DFT results

Task: estimate the PET-OMAD-S (machine-learned potential) result for NiAs-type SnCu (P63/mmc) (applied [0001]–[11-20] shear of +1.5%).
Answer: lowest zone-center optical phonon frequency (negative if imaginary) 113.6 cm⁻¹